HfF4(100) surface, reaction HfCl3* + F* → Hf vacancy + HfFCl3(g) at a top Hf atom (originally bonded to 6 F), in-plane supercell area: 1.52 nm2 | HSE06-D3(BJ)//r2SCAN+rVV10 (remark: not checked against measurements; a state may be metastable) | energy required for desorption of the etch product: 2.70 eV
O at the coincidence interface of Ru(0001) with N-terminated TiN(111), one solute atom per 1.01 nm², matched at 16:13 surface cells, rotated by 13.9°, TiN strained by 0.3% and 0.3% | r²SCAN (remark: this method missed its lab check; an idealized interface, with no sites tried inside the TiN) | ΔW_sep per solute atom (Rice-Wang), solute on the TiN fracture surface, negative for embrittlement: -0.01 eV | ΔW_sep (solute on the TiN fracture surface): 0.00 J/m2
α-BeO, nitrogen substitutional on oxygen (N_O), q = -1, defect density 1×10²⁰ cm⁻³, without phonon-carrier scattering, orientational average | PBEsol (partly with r2SCAN force constants) + T-matrix and Boltzmann transport (remark: the same calculation in r2SCAN missed its lab check on dopants that give free carriers; the defect's scattering is probably a little low; the change in the bonds probably reaches beyond the atoms calculated) | reduction in lattice thermal conductivity at 300 K: 14 % | defect-induced thermal resistivity at 300 K: 0.43 m K/kW
diamond-cubic Ge in Fd-3m, No. 227, silver substitutional (Ag_Ge), overall spin moment 2 μB when the defect charge is -1, 1 μB when it is -2 | HISS (remark: the spin is unsure; such values missed their lab check) | FWHM at 0 K of the luminescence from electron capture by a centre of charge -1: 0.08 eV | FWHM at 0 K of the luminescence from hole capture by a centre of charge -2: 0.06 eV
V_O defect in the interface region of a-HfO2 on a-In2O3, 2.0 Å into the amorphous HfO2 from interface 1, total charge 0, reaction: the O vacancy + H2 → 2 H on its cations | HSE (remark: one path at one site in one model; the H2 is bound to the site; not checked against measurements) | FS energy referenced to the separated reactants, neutral site and gas-phase H2: 0.05 eV
bare Pt(111) following oxygen adsorption, 7.5 × 10¹⁴ cm⁻² O added, reaction O(g) → O(surface), in-plane supercell area: 0.80 nm2 | rev-vdW-DF2//r2SCAN+rVV10 (remark: r2SCAN+rVV10 missed its lab check; a rebuilt layer, which a real surface needn't reach; r2SCAN+rVV10's magnetism here may be an artefact) | ΔEr averaged over coverage from 0 to this value: -4.12 eV
interstitial N at the (103)[010] symmetric tilt grain boundary in C11b MoSi2, one solute atom per 0.99 nm² | RPBE (remark: not checked against measurements) | segregation energy of the most favorable segregation site, with respect to an interstitial site in bulk MoSi2 (negative for binding): -1.06 eV
ZrAu3 in Pmmn, No. 59, cell chosen so that a < b | PBEsol + Boltzmann transport (remark: the same calculation in r2SCAN missed its lab check) | electron mean free path λ along a at 295 K, from the ρλ product and the phonon-limited resistivity: 6.12 nm | electron mean free path λ along b at 295 K, from the ρλ product and the phonon-limited resistivity: 5.34 nm | electron mean free path λ along c at 295 K, from the ρλ product and the phonon-limited resistivity: 5.11 nm | a-axis electron mean free path at 295 K (current-weighted average): 6.58 nm | current-weighted average electronic mean free path in the b direction at 295 K: 6.13 nm | current-weighted electron MFP along c at 295 K: 5.59 nm